Computed values

- amorphous phase of In-Ga-Zn-O with 2:2:1 cation stoichiometry, In atom (with a share of the trapped electrons; neighbours O at 2.10, 2.33, 2.44 and 2.46 Å; nearest metal Zn at 2.66 Å; 3.22 Å from the defect) at interstitial H (charge -1; as a hydroxyl; nearest metals In at 2.5 Å, Zn at 2.5 Å, In at 2.9 Å, Zn at 3.0 Å and In at 3.2 Å): HSE06 on r²SCAN geometries (remark: such values missed their lab check, which had only other elements; a learned potential made the glass; metals trap two of the electrons, and in HSE06 such forms are almost never as stable as charge +1; includes a lasting rearrangement of the glass) ¹¹⁵In nuclear quadrupole coupling constant (C_Q) -380 MHz, η (EFG) 0.72
- gaseous InMe(OCH2CF3), name: methyl(2,2,2-trifluoroethoxo)indium: ωB97M-V//ωB97X-D3(BJ) (remark: not checked against measurements) adiabatic ionization potential 6.54 eV
- gaseous c-C4H3F5⁺, doublet, cation of: 1,1,2,2,3-pentafluorocyclobutane: ωB97X-D3(BJ) minimum Hirshfeld charge on a single F atom -0.04 e, Hirshfeld charge of the most positive fluorine atom 0.04 e, lowest Hirshfeld charge on any C atom not bonded to H 0.24 e, max. Hirshfeld charge per C atom bearing no H 0.26 e, q_Hirshfeld(CH2 group) 0.17 e, q_Hirshfeld(CH group) 0.18 e
- gas-phase dissociation TeMe(NCO)⁺ → Te(NCO) + CH3⁺: ωB97M-V//ωB97X-D3(BJ) (remark: not checked against measurements) dissociation energy D_0 3.78 eV
- (0001) LaF3 surface, reaction La* + 3 F* + 2 Si(CH3)3(OCH3)(g) → La vacancy + LaF(OCH3)2(g) + 2 SiF(CH3)3(g) at a top La atom (originally bonded to 9 F), 1.33 nm² cell: RPBE//r²SCAN+rVV10 (remark: r2SCAN+rVV10 missed its lab check on which materials etch) net reaction energy per atom removed 3.15 eV
- bare Ta(110) surface, ordered monolayer of the carboxylic acid C13H26O2 (R-COOH → RCOO* + ½ H2, R = dodecyl), 5.21 molecules per nm², 2 per cell: r²SCAN+rVV10 on rev-vdW-DF2 geometries (remark: this kind of calculation missed its lab check; such changes were mostly too negative; a carboxylate has bent over, and binds through its carbon too) ΔΦ -1.99 eV
- Ir(cyclo[C(CHCH3)CHCHCHCH]) adsorbed on Ir(111) precovered with 5.8 O per nm², 1.03 nm² cell: rev-vdW-DF2 net Bader charge of the adsorbate 0.53 e, ΔWF on adsorption -1.75 eV, maximum harmonic vibrational wavenumber of the adsorbate 3157 cm^-1
- Si(CH3)3* dissociation into Si(CH3)2* and CH3* on Cu(111): harmonic transition-state theory on rev-vdW-DF2 (remark: this method missed its lab check on barriers; only an estimate, as no saddle converged) log10 of the forward rate constant in s⁻¹ at 200 °C 1.5, log10 of the forward rate constant in s⁻¹ at 300 °C 3.5, log10 of the forward rate constant in s⁻¹ at 400 °C 4.9, common logarithm of the rate constant of the back reaction in s⁻¹ per site, at 300 °C and unit coverages 9.6
- additional tantalum atom in the amorphous TiSi matrix, relaxed from the largest voids, mean over sites: r²SCAN (remark: a learned potential made the glass) Bader charge of Ta at the saddle point of the lowest-barrier hop 0.48 e, atoms-in-molecules (AIM) volume of Ta at the saddle of the easiest diffusion jump 17.2 Å³, m_Ta at the transition state (TS) of the lowest-barrier hop 0.0 Bohr magnetons, nearest-neighbor distance of Ta at the saddle point of the lowest-barrier hop 2.48 Å
- Cu2O(100) with 5.6 bridging OH per nm² (a model of copper's native oxide), reaction O-H* + Hf(NMe2)4 → O-Hf(NMe2)3* + HNMe2 (Hf(NMe2)4 = tetrakis(dimethylamido)hafnium) at a full inhibitor layer of 3-hexyne (bound by hexyne + H* → C6H11*; 2.8 per nm²), less one molecule per cell,, 1.43 nm² cell, gas at 10 Pa: transition-state theory on HSE06-D3(BJ)//r²SCAN+rVV10 (remark: not checked against measurements; with estimated vibrations) Arrhenius activation energy at 250 °C, relative to the adsorbed state 0.64 eV, log10 of the rate constant from the adsorbed state in s⁻¹ at 250 °C 2.5, log10 of the reverse rate constant in s⁻¹ at 250 °C 3.3, log10 of the probability of reaction per gas-surface collision at 250 °C -9.1
- wurtzite gallium(III) nitride (P63mc), Pb_Ga defect, charge +1, no free-carrier scattering, 1e20 defects/cm³: HSE06 (partly with r²SCAN force constants) + T-matrix and Boltzmann transport (remark: the same calculation in r2SCAN missed its lab check on dopants that give free carriers; from a small supercell, whose images affect the defect strongly) average phonon-defect relaxation rate 1/τ at 1 THz, mass mismatch only 0.20 ns⁻¹, average phonon-defect relaxation rate 1/τ at 1.5 THz, mass mismatch only 1.3 ns⁻¹, average phonon-defect relaxation rate 1/τ at 2 THz, mass mismatch only 6.0 ns⁻¹, average phonon-defect relaxation rate 1/τ at 3 THz, mass mismatch only 130 ns⁻¹, average phonon-defect relaxation rate 1/τ at 4 THz, mass mismatch only 78 ns⁻¹, average phonon-defect relaxation rate 1/τ at 6 THz, mass mismatch only 35 ns⁻¹
- amorphous SiO2 with one OH group per six Si atoms (Si36O75H6 model), reaction Si-O + HF → Si-F + H-O of one molecule with one Si-O bond, at one 1.62 Å bond picked as typical, with the attacked Si bonded to 4 O, and the leaving O to 2 Si at an angle of 142° to the bond: PBE0-D3(BJ) on r²SCAN+rVV10 geometries (remark: not checked against measurements; the glass is a bond-switching model) energy of the unreacted molecule adjacent to the bond vs. the isolated molecule and guest-free glass -0.50 eV
- dissociation of adsorbed HCOOH into adsorbed CHOH and O on W(110): optB88-vdW//rev-vdW-DF2 (remark: the same calculation in rev-vdW-DF2 missed its lab check) intrinsic activation energy of the surface step, from the adsorbed reactant 0.34 eV, Ea,app (from the gas-phase reactant) -1.47 eV
- alpha-Al2O3 (R-3c), C on O's site next to N on O's site, charge 0, spin 1/2, about C1 symmetry, nucleus: Al with 5 O at 1.87 to 2.00 Å and 1 C at 2.04 Å, 2.04 Å from the atom with the most spin: PBEsol on HSE06 geometries (remark: the isotropic part lacks core polarization) a_iso(²⁷Al) 41.6 MHz, ²⁷Al anisotropic hyperfine constant b (A∥ = a + 2b) 5.74 MHz
- single oxygen vacancy near the interface between (100)-oriented orthorhombic Hf0.5Zr0.5O2 and the amorphous SiO2 beneath it, 5.7 Å into the orthorhombic Hf0.5Zr0.5O2 from interface 2, at a site bonded to 2 Hf + 1 Zr: r²SCAN (remark: one site in one model; a metastable level in HSE06; the defect moves or rebonds away from this site; a nearby site is lower; a lower state of another sort isn't counted; the same calculation in HSE06 missed its lab check) Et − EV (+2/+1, o-Hf0.5Zr0.5O2) 4.40 eV
- monoclinic (P21/c) HfO2 with Co on 9.38% of the cation sites and compensating vacancies on 4.69% of the O sites, stress-free, one quasi-random Hf29Co3O61 cell: HSE (remark: not checked against measurements) theoretical energy band gap (counting any defect levels) 4.3 eV